Computed values

compound; space group; case; method; remark; result
BaGa₂; Fd-3m, No. 227; -; DFT (PBEsol); -; "N(E) within ~0.2 eV of EF 0.573 states/eV per atom; Hill shear modulus 33.57 GPa; Young's modulus E in the Hill approximation 80.83 GPa; C11 92.32 GPa; C12 22.08 GPa; C44 32.58 GPa"
TiV₂WN₄; P3m1, No. 156; in the TiTa₂WN₄ lattice; SCAN+rVV10; -; N(E) within ~0.2 eV of EF 0.279 states/eV per atom
SnSiGe₂; Fmm2, No. 42; (010)-plane biaxial strain: +4.5%; WC; -; N(E) within ~0.2 eV of EF 0.098 states/eV per atom
Hf₂CN; Pnnm, No. 58; -; r2SCAN+SOC; -; N(E) within ~0.2 eV of EF 0.274 states/eV per atom
Mg₂RhAl₃; R-3m, No. 166; -; LAK; -; N(E) within ~0.2 eV of EF 0.305 states/eV per atom
TiPtAu; I4mm, No. 107; -; DFT (PBEsol); -; "N(E) within ~0.2 eV of EF 0.471 states/eV per atom; avg. Fermi velocity vF 3.995 10⁵ m/s; Hill shear modulus 58.68 GPa; Young's modulus E in the Hill approximation 160.5 GPa; C11 236.8 GPa; C12 214.1 GPa"
MoAs2; C2/m; +4.5% uniaxial strain along [001], other dimensions held; hybrid DFT (HSE06); -; "N(E) within ~0.2 eV of EF 0.120 states/eV per atom; energy relative to the unstrained structure 29.30 meV per atom; uniaxial stress (tension positive) 12.27 GPa"
LaZrPd₂Ge₂; P-3m1, No. 164; in the LaZrNi₂Ge₂ lattice; optPBE-vdW; -; N(E) within ~0.2 eV of EF 0.505 states/eV per atom
V₅Ni; P2/m, No. 10; +1.5% (001) biaxial strain, out-of-plane dimension fixed; r2SCAN+rVV10; -; "N(E) within ~0.2 eV of EF 1.221 states/eV per atom; energy relative to the unstrained structure 7.939 meV per atom; mean biaxial stress (tension positive) 6.266 GPa"
ZrTe₂; R-3m, No. 166; -; LDA+SOC; -; N(E) within ~0.2 eV of EF 0.338 states/eV per atom
Hf₃Ti₂In; Cmmm, No. 65; -; DFT (r2SCAN); -; N(E) within ~0.2 eV of EF 1.110 states/eV per atom
CaLaSe₂; P4/mmm, No. 123; -; SCAN+rVV10; -; "N(E) within ~0.2 eV of EF 0.322 states/eV per atom; avg. Fermi velocity vF 7.272 10⁵ m/s"
V₄C₃; Cmmm, No. 65; -; vdW-DF2; -; N(E) within ~0.2 eV of EF 0.612 states/eV per atom
Ni₇Cu; Fm-3m, No. 225; -; optB88-vdW; -; "N(E) within ~0.2 eV of EF 1.417 states/eV per atom; spin polarisation of the electronic states near the Fermi level -72.31 %; highest spin magnetic moment among all atomic sites 0.577 Bohr magnetons"
TiAl₂; P2/m, No. 10; -; DFT (PBEsol); -; "N(E) within ~0.2 eV of EF 0.571 states/eV per atom; direction-averaged Drude plasma frequency 3.796 eV; direction-averaged ρλ 14.76 10⁻¹⁶ Ω m²"
AuZn₃; Pm-3m, No. 221; -; r2SCAN+rVV10; -; "N(E) within ~0.2 eV of EF 0.227 states/eV per atom; avg. Fermi velocity vF 13.96 10⁵ m/s"
NiGaSn; F-43m; -; WC; -; "N(E) within ~0.2 eV of EF 0.369 states/eV per atom; avg. Fermi velocity vF 8.869 10⁵ m/s"
TaV₂Si₆; C222, No. 21; -; HISS; -; N(E) within ~0.2 eV of EF 0.287 states/eV per atom
ZrS; P4/nmm; +1.6% biaxial strain in the (110) plane; HSE12s; -; N(E) within ~0.2 eV of EF 0.573 states/eV per atom
NiPSe₃; C2/m, No. 12; -; rVV10; not the ground state; "N(E) within ~0.2 eV of EF 0.491 states/eV per atom; spin polarisation of the electronic states near the Fermi level 13.03 %; highest spin magnetic moment among all atomic sites 1.058 Bohr magnetons"
MnRh₂Ga; Fm-3m, No. 225; uniaxial [001] strain of +0.75%; DFT (r2SCAN); -; "N(E) within ~0.2 eV of EF 0.585 states/eV per atom; avg. Fermi velocity vF 3.203 10⁵ m/s; spin polarisation of the electronic states near the Fermi level 61.93 %; highest spin magnetic moment among all atomic sites 3.856 Bohr magnetons; energy relative to the unstrained structure 0.417 meV per atom; uniaxial stress (tension positive) 1.333 GPa"
Ni₅Al₃; Cmmm, No. 65; (100)-plane biaxial strain: +2%; hybrid DFT (HSE06); -; "N(E) within ~0.2 eV of EF 0.358 states/eV per atom; energy relative to the unstrained structure 5.541 meV per atom; mean biaxial stress (tension positive) 3.681 GPa"
TaMo₄VC₃; P3m1, No. 156; -; DFT (r2SCAN); -; N(E) within ~0.2 eV of EF 0.382 states/eV per atom
BaLaZn3In; P3m1; -; DFT (r2SCAN); -; N(E) within ~0.2 eV of EF 0.722 states/eV per atom